Computed values

ClDyH₂O₂ (P2₁/m)
functional: r²SCAN and r²SCAN+rVV10
static dielectric constant ε_0: 9.8

FeGe₂MgO₆ (C2/c)
functional: r²SCAN+U
mean on-site interatomic force constant (IFC) for Mg: 153 N/m
mean on-site interatomic force constant (IFC) for Fe: 173 N/m
mean on-site interatomic force constant (IFC) for Ge: 567 N/m
mean on-site interatomic force constant (IFC) for O: 260 N/m

Al4(P2S6)3 (C2)
functional: r²SCAN+rVV10 and r²SCAN
wavenumber of the most intense infrared band: 283 cm-1
IR intensity of the most intense mode: 1224 km/mol
total integrated IR intensity: 11474 km/mol
ω_LO,max: 638 cm-1

F₆Mg₂Sn (P-31m), p-type conduction
functional: r²SCAN+SOC
Seebeck coefficient (1e+18 cm⁻³ doping, 900 K): 767 uV/K
Seebeck coefficient (1e+19 cm⁻³ doping, 900 K): 569 uV/K
Seebeck coefficient (1e+20 cm⁻³ doping, 900 K): 372 uV/K
Seebeck coefficient (1e+21 cm⁻³ doping, 900 K): 187 uV/K

Y6MgSi2S14 (P3)
functional: DFT-r2SCAN
remark: signs depend on the cell's orientation
electronic term of the EO tensor element r13: 0.02 pm/V
electronic term of the EO tensor element r33: 0.37 pm/V
electronic term of the EO tensor element r51: 0.02 pm/V
electronic term of the EO tensor element r41: 0.00 pm/V
electronic term of the EO tensor element r22: 0.02 pm/V
electronic term of the EO tensor element r11: 0.02 pm/V

Nb4InAlC2 (P-6m2)
functional: DFT-r2SCAN
Δ_SC: 0.082 meV
superconducting London penetration depth: 54 nm
SC coherence length (ξ): 890 nm
renormalized Sommerfeld coefficient γ_0(1 + λ_ep): 12 mJ/(K² mol of formula units)
spin-summed density of states at the Fermi energy: 0.45 per eV per atom
Drude plasma energy: 4.3 eV

Br₄GaLi (P2₁/c), n-type carriers
functional: HSE06+SOC
Seebeck coefficient (1e+18 cm⁻³ doping, 300 K): -411 uV/K
Seebeck coefficient (1e+19 cm⁻³ doping, 300 K): -220 uV/K
Seebeck coefficient (1e+20 cm⁻³ doping, 300 K): -73 uV/K
Seebeck coefficient (1e+21 cm⁻³ doping, 300 K): -35 uV/K

B₃O₉RbSr₄ (Ama2), n-type carriers
functional: r²SCAN+SOC
Seebeck coefficient (1e+18 cm⁻³ doping, 300 K): -400 uV/K
Seebeck coefficient (1e+19 cm⁻³ doping, 300 K): -210 uV/K
Seebeck coefficient (1e+20 cm⁻³ doping, 300 K): -66 uV/K

CuMg2GaSe4 (I-42m)
functional: DFT-r2SCAN
piezoelectric stress coefficient e_33 maximized over crystal orientation: 0.16 C m⁻²
maximum longitudinal piezoelectric coefficient d_33*: 2.7 pC/N
largest shear piezoelectric strain coefficient: 5.7 pC/N
magnitude of the piezoelectric charge constant under hydrostatic pressure: 0.0 pC/N
maximum longitudinal piezoelectric voltage coefficient: 35.6 mV m/N
maximum k_t²: 0.3 %

MgPtZn2 (I4/mmm)
functional: DFT-r2SCAN
(1/ρ)(dρ/dT) at 300 K: 0.35 % per K
specific electrical resistance at 77 K: 1.6 μΩ-cm
electrical resistivity ρ at 300 K of a 8 nm wire oriented along the most favourable of the three axes: 19 μΩ-cm
current-weighted MFP at 300 K: 17 nm
Drude lifetime τ_D at T = 300 K: 14 fs
electronic thermal conductivity κ_e at 300 K estimated using the Wiedemann-Franz law: 94 W m-1 K-1

FeGaRh₂ (Fm-3m)
functional: DFT-PBEsol
minority-spin electron-phonon coupling constant λ: 1.34
spin-resolved λ_tr for the minority channel: 1.39

FeNi₃ (P6₃/mmc)
functional: DFT-r2SCAN
slope of ω(P) for the highest-energy phonon: 3.1 cm-1/GPa
Grüneisen parameter of the highest-frequency mode: 2.22
lowest mode Grüneisen constant from 50 cm-1 upwards: 1.4
B_0: 212 GPa

HfGa2-type Al₂Ti
functional: DFT-r2SCAN
λ_e-ph: 0.17
relative contribution of the three lowest phonon branches to λ: 13 %
SC transition temperature (Tc): 0.00 K
anisotropic superconducting transition temperature: 0.00 K
renormalized Sommerfeld coefficient γ_0(1 + λ_ep): 2.6 mJ/(K² mol of formula units)
spin-summed density of states at the Fermi energy: 0.31 per eV per atom

AsKZn (P-6m2)
functional: r²SCAN+rVV10
298 K rms displacement ⟨u_c²⟩^(1/2) of potassium atoms: 0.128 angstrom
rms displacement of K perpendicular to c at 298 K: 0.139 angstrom
298 K rms displacement ⟨u_c²⟩^(1/2) of zinc atoms: 0.115 angstrom
rms displacement of Zn perpendicular to c at 298 K: 0.101 angstrom
298 K rms displacement ⟨u_c²⟩^(1/2) of arsenic atoms: 0.152 angstrom
rms displacement of As perpendicular to c at 298 K: 0.092 angstrom

half-Heusler IrSbZr
functional: DFT-r2SCAN
powder d_eff: 45.0 pm/V
maximum SHG coefficient d for parallel pump and harmonic polarizations: 61.5 pm/V
refraction index: 3.832
Miller coefficient: 0.018 pm/V

Ba₂F₂Fe₂OSe₂ (I4/mmm)
functional: DFT-r2SCAN
298 K rms displacement ⟨u_c²⟩^(1/2) of selenium atoms: 0.089 angstrom
rms displacement of Se perpendicular to c at 298 K: 0.090 angstrom
298 K rms displacement ⟨u_c²⟩^(1/2) of fluorine atoms: 0.113 angstrom
rms displacement of F perpendicular to c at 298 K: 0.103 angstrom